Al(N(CH3)2)_ads + H_ads → Al_ads + HN(CH3)2_ads on a RhAl(110) slab with a mixed Al/Rh top layer by r2SCAN+rVV10//rev-vdW-DF2 (remark: the same calculation in rev-vdW-DF2 missed its lab check; the saddle is only one stage's, and another may be higher; DFT didn't follow the whole path) => activation energy relative to the separately adsorbed reactants 1.31 eV
MoO2Br2* + Zn* → MoO2Br* + ZnBr* on Mo(110) predosed to 14.3 Zn per nm², A = 1.12 nm² by optB88-vdW//rev-vdW-DF2 (remark: the same calculation in rev-vdW-DF2 missed its lab check on clean surfaces' barriers; the barrier may be too low, as DFT didn't follow the whole path; DFT didn't follow the whole path) => activation energy relative to the separately adsorbed reactants 0.34 eV
reaction H2* + Cl* → HCl* + H* on Ir(111) precovered with 5.8 I per nm², A = 1.03 nm² by optB88-vdW//rev-vdW-DF2 (remark: the same calculation in rev-vdW-DF2 missed its lab check on clean surfaces' barriers; an adsorbed state may be short-lived; only a state on top of the layer, and a chemisorbed one may have been missed) => activation energy relative to the separately adsorbed reactants 0.68 eV
reaction Ta(N(CH3)2)(NH)* + H* → Ta(NH)* + HN(CH3)2* on N-terminated ε-TaN(10-11) by rev-vdW-DF2 (remark: this method missed its lab check; the saddle is only one stage's, and another may be higher; DFT didn't follow the whole path) => activation energy relative to the separately adsorbed reactants 2.09 eV
reaction Ta(N(CH3)2)5* + H* → Ta(N(CH3)2)4* + HN(CH3)2* on Si-terminated TaSi2(10-12) by rev-vdW-DF2 (remark: this method missed its lab check; the saddle is only one stage's, and another may be higher; DFT didn't follow the whole path) => activation energy relative to the separately adsorbed reactants 0.53 eV
the reaction TiBr4* + H* → TiBr3* + HBr* on Si/Ti-terminated C54-TiSi2(131) (axes a < b < c) by r2SCAN+rVV10//rev-vdW-DF2 (remark: the same calculation in rev-vdW-DF2 missed its lab check; probably too high; only an estimate, as no saddle converged) => activation energy relative to the separately adsorbed reactants 1.35 eV
reaction Ti(CH3)2Cp2* + H* → Ti(CH3)2(Cp)* + CpH* on Al-terminated Al3Ti(110) by RPBE//rev-vdW-DF2 (remark: only an estimate, as no saddle converged) => activation energy relative to the separately adsorbed reactants 2.26 eV
surface step HCOOH* + Cl* → HCOO* + HCl* on the (111) face of rhodium by r2SCAN+rVV10//rev-vdW-DF2 (remark: the same calculation in rev-vdW-DF2 missed its lab check; the slab's lower magnetic state isn't used) => activation energy relative to the separately adsorbed reactants 1.01 eV
reaction Ti(N(CH3)2)4* + H* → Ti(N(CH3)2)3* + HN(CH3)2* on Si-terminated TiSi(210) (axes b < c < a) by optB88-vdW//rev-vdW-DF2 (remark: the same calculation in rev-vdW-DF2 missed its lab check) => activation energy relative to the separately adsorbed reactants 0.73 eV
surface step Ru(C2H5)Cl(CO)3* + H* → RuCl(CO)3* + C2H6* on the (0001) face of ruthenium by r2SCAN+rVV10//rev-vdW-DF2 (remark: the same calculation in rev-vdW-DF2 missed its lab check; a ligand is bound by another atom than usual) => activation energy relative to the separately adsorbed reactants 1.25 eV
the reaction CH3CH2OH* + F* → CH3CH2O* + HF* on W(110) by RPBE//rev-vdW-DF2 (remark: a lower minimum lies just before the saddle) => activation energy relative to the separately adsorbed reactants 0.44 eV
*Al(CH3)3Cl + *RuCl(CO)3 → *Ru(CH3)Cl(CO)3 + *Al(CH3)2Cl on Al-terminated RuAl(100) by optB88-vdW//rev-vdW-DF2 (remark: the same calculation in rev-vdW-DF2 missed its lab check; an adsorbate has partly split) => activation energy relative to the separately adsorbed reactants 1.15 eV